Computed values

Q: What does GGA-PBE give for CuAlSSe in R3m (-1.5% biaxial strain in the (11-20) plane)?
A: The lattice strain Δd/d_0 of the (11-20) planes is 0.879 %.